When AlTa2C MAX phase is calculated with r2SCAN+rVV10, from the Fermi surface, the mean plasma frequency is 5.04 eV.
When intermetallic Cs2Rh2AuBi2 in I4/mmm, #139 is calculated with r2SCAN, from the Fermi surface, the mean plasma frequency is 2.43 eV.
We ran r2SCAN+rVV10, from the Fermi surface on Y4C4I3Br in Cm and found that its mean plasma frequency is 3.14 eV.
We ran r2SCAN, from the Fermi surface on chromium aluminum silicide (Cr3AlSi5) in C2, #5 and found that its mean plasma frequency is 1.63 eV.